Simulation summary

crystal, symmetry, functional, ΔHf [eV/atom]
HfAuB₄, P6/mmm, mBEEF, -0.1